| Formula | Space group | Case | Method | Result |
|---|---|---|---|---|
| tetragonal Be₃₅SnC₃₆N₇₂ | I4̄2m, No. 121 | - | HSE06 | bandgap calculated with spin–orbit coupling (SOC) 3.70 eV |
| Li3CuO3 | P42/mnm | - | r²SCAN | total magnetic moment per atom 0.00 μB per atom |
| trigonal Bi₄As₂Se₃ | P3̄m1, No. 164 | (0001) facet | r²SCAN | surface formation energy 0.04 J/m^2 |
| cubic MgKBO₃ | P2₁3, No. 198 | (110) facet | r²SCAN | ionisation energy 4.36 eV |